{"compound": "CuSn2", "space_group": "I4/mcm", "method": "r²SCAN", "Cu 3d PDOS at E_F (states/eV/Cu atom)": 0.10, "Sn 5s PDOS at E_F (states/eV/Sn atom)": 0.11, "Sn 5p PDOS at E_F (states/eV/Sn atom)": 0.35}
{"compound": "BiAs3", "space_group": "No. 166", "method": "r²SCAN+rVV10", "Bi 6s PDOS at E_F (states/eV/Bi atom)": 0.019, "Bi 6p PDOS at E_F (states/eV/Bi atom)": 0.15, "As 4s PDOS at E_F (states/eV/As atom)": 0.022, "As 4p PDOS at E_F (states/eV/As atom)": 0.079}
{"compound": "Ba7Au4P", "space_group": "No. 8", "method": "r²SCAN", "Ba 5d PDOS at E_F (states/eV/Ba atom)": 0.77, "Au 5d PDOS at E_F (states/eV/Au atom)": 0.023, "P 3p PDOS at E_F (states/eV/P atom)": 0.30}
{"compound": "HfTiZn", "space_group": "No. 129", "method": "r²SCAN", "Hf 5d PDOS at E_F (states/eV/Hf atom)": 0.86, "Ti 3d PDOS at E_F (states/eV/Ti atom)": 1.12, "Zn 3d PDOS at E_F (states/eV/Zn atom)": 0.019}
{"compound": "Fe7Zn", "space_group": "Fm-3m", "method": "r²SCAN", "Fe 3d PDOS at E_F (states/eV/Fe atom)": 0.49, "Zn 3d PDOS at E_F (states/eV/Zn atom)": 0.009}
{"compound": "Zr3Ti2Au3", "space_group": "P63/mcm", "method": "r²SCAN", "Zr 4d PDOS at E_F (states/eV/Zr atom)": 0.85, "Ti 3d PDOS at E_F (states/eV/Ti atom)": 1.08, "Au 5d PDOS at E_F (states/eV/Au atom)": 0.12}
{"compound": "CaAgAuIn", "space_group": "No. 216", "method": "r²SCAN", "Ca 3d PDOS at E_F (states/eV/Ca atom)": 0.40, "Ag 4d PDOS at E_F (states/eV/Ag atom)": 0.045, "Au 5d PDOS at E_F (states/eV/Au atom)": 0.080, "In 5s PDOS at E_F (states/eV/In atom)": 0.053, "In 5p PDOS at E_F (states/eV/In atom)": 0.66}
{"compound": "Ti4TaNb2", "space_group": "P-1", "method": "r²SCAN", "Ti 3d PDOS at E_F (states/eV/Ti atom)": 1.42, "Ta 5d PDOS at E_F (states/eV/Ta atom)": 0.86, "Nb 4d PDOS at E_F (states/eV/Nb atom)": 0.97}
{"compound": "Sr2Zn4Ga", "space_group": "No. 11", "method": "r²SCAN", "Sr 4d PDOS at E_F (states/eV/Sr atom)": 0.66, "Zn 3d PDOS at E_F (states/eV/Zn atom)": 0.007, "Ga 4s PDOS at E_F (states/eV/Ga atom)": 0.043, "Ga 4p PDOS at E_F (states/eV/Ga atom)": 0.46}
{"compound": "Ba2ZnIn4Ga3", "space_group": "No. 115", "method": "r²SCAN", "Ba 5d PDOS at E_F (states/eV/Ba atom)": 0.29, "Zn 3d PDOS at E_F (states/eV/Zn atom)": 0.007, "In 5s PDOS at E_F (states/eV/In atom)": 0.049, "In 5p PDOS at E_F (states/eV/In atom)": 0.27, "Ga 4s PDOS at E_F (states/eV/Ga atom)": 0.026, "Ga 4p PDOS at E_F (states/eV/Ga atom)": 0.25}
{"compound": "Sc4GaCSb", "space_group": "No. 63", "method": "r²SCAN", "Sc 3d PDOS at E_F (states/eV/Sc atom)": 0.14, "Ga 4s PDOS at E_F (states/eV/Ga atom)": 0.001, "Ga 4p PDOS at E_F (states/eV/Ga atom)": 0.060, "C 2p PDOS at E_F (states/eV/C atom)": 0.008, "Sb 5s PDOS at E_F (states/eV/Sb atom)": 0.001, "Sb 5p PDOS at E_F (states/eV/Sb atom)": 0.010}
{"compound": "V3WCr", "space_group": "No. 12", "method": "r²SCAN", "V 3d PDOS at E_F (states/eV/V atom)": 1.09, "W 5d PDOS at E_F (states/eV/W atom)": 0.39, "Cr 3d PDOS at E_F (states/eV/Cr atom)": 0.79}
{"compound": "ScPSe", "space_group": "No. 129", "method": "r²SCAN", "Sc 3d PDOS at E_F (states/eV/Sc atom)": 0.13, "P 3p PDOS at E_F (states/eV/P atom)": 0.22, "Se 4p PDOS at E_F (states/eV/Se atom)": 0.45}
{"compound": "BaSc2Sn2O", "space_group": "No. 123", "method": "r²SCAN", "Ba 5d PDOS at E_F (states/eV/Ba atom)": 0.13, "Sc 3d PDOS at E_F (states/eV/Sc atom)": 0.43, "Sn 5s PDOS at E_F (states/eV/Sn atom)": 0.024, "Sn 5p PDOS at E_F (states/eV/Sn atom)": 0.35, "O 2p PDOS at E_F (states/eV/O atom)": 0.034}
{"compound": "SbSe2", "space_group": "No. 63", "method": "r²SCAN+rVV10", "Sb 5s PDOS at E_F (states/eV/Sb atom)": 0.18, "Sb 5p PDOS at E_F (states/eV/Sb atom)": 0.096, "Se 4p PDOS at E_F (states/eV/Se atom)": 0.50}
{"compound": "Ti6CoPd5", "space_group": "C2/m", "method": "r²SCAN", "Ti 3d PDOS at E_F (states/eV/Ti atom)": 1.19, "Co 3d PDOS at E_F (states/eV/Co atom)": 0.45, "Pd 4d PDOS at E_F (states/eV/Pd atom)": 0.28}